crystal & symmetry & theory & result \\
\hline
monoclinic Cs$_3$VCl$_6$ & P2$_1$/c & r2SCAN+U+rVV10 & minimum V–Cl interatomic distance 2.40 Å; minimum Cs–Cl interatomic distance 3.27 Å \\
hexagonal ZrFe$_4$B & P6/mmm & DFT-r2SCAN & minimum Fe–B interatomic distance 2.08 Å; first-neighbor distance r(Fe–Fe) 2.45 Å; minimum Zr–B interatomic distance 2.84 Å; minimum Zr–Fe interatomic distance 2.84 Å \\
trigonal AcInPuO$_6$ & P$\bar{3}$1c & DFT-r2SCAN & minimum Pu–O interatomic distance 2.07 Å; minimum In–O interatomic distance 2.18 Å; minimum Ac–O interatomic distance 2.54 Å \\
IrLa$_{2}$Cl & No. 166 & r2SCAN+rVV10 & minimum La–Ir interatomic distance 2.85 Å; minimum La–Cl interatomic distance 3.25 Å \\
monoclinic KCoBr$_2$F & P2$_1$/m & r2SCAN+U+rVV10 & minimum Co–F interatomic distance 1.92 Å; minimum K–F interatomic distance 2.51 Å; minimum Co–Br interatomic distance 2.59 Å \\
AgZr$_{2}$ScN & No. 123 & DFT-r2SCAN & minimum Sc–N interatomic distance 2.20 Å; minimum Zr–N interatomic distance 2.23 Å; minimum Zr–Ag interatomic distance 3.14 Å \\
Co3InN & Pm-3m & DFT-r2SCAN & minimum Co–N interatomic distance 1.91 Å; minimum Co–In interatomic distance 2.70 Å \\
monoclinic Sr$_4$Te$_3$I$_2$ & C2/m & r2SCAN+rVV10 & minimum Sr–Te interatomic distance 3.23 Å; minimum Sr–I interatomic distance 3.34 Å \\
BaPdAs & P63/mmc & r2SCAN+rVV10 & minimum Pd–As interatomic distance 2.51 Å; minimum Ba–Pd interatomic distance 3.45 Å \\
WCo2Ni & P4/mmm & DFT-r2SCAN & minimum Co–Ni interatomic distance 2.52 Å; minimum W–Co interatomic distance 2.52 Å \\
Au3AlBi2 & Pm & DFT-r2SCAN & minimum Au–Al interatomic distance 2.53 Å; minimum Au–Bi interatomic distance 2.94 Å \\
Sc3As2 & P4/m & DFT-r2SCAN & minimum Sc–As interatomic distance 2.64 Å \\
Mn2Pd6Cu & P42/mnm & DFT-r2SCAN & minimum Pd–Cu interatomic distance 2.60 Å; minimum Mn–Pd interatomic distance 2.67 Å \\
orthorhombic KPuI$_4$ & Cmc2$_1$ & r2SCAN+U & minimum Pu–I interatomic distance 3.02 Å; minimum K–I interatomic distance 3.53 Å \\
orthorhombic La$_2$Pt$_4$In$_5$ & Fmmm & DFT-r2SCAN & minimum Pt–In interatomic distance 2.69 Å; minimum La–Pt interatomic distance 3.28 Å \\
monoclinic Mn$_2$FeC & P2$_1$/c & DFT-r2SCAN & minimum Fe–C interatomic distance 1.94 Å; minimum Mn–C interatomic distance 1.99 Å \\